Calculated properties

DFT (r2SCAN) gives BaSr5Ca6 (space group Immm) a d ln μ/d ln V of the magnetic moment μ of 2.58 and a K of 13.8 GPa.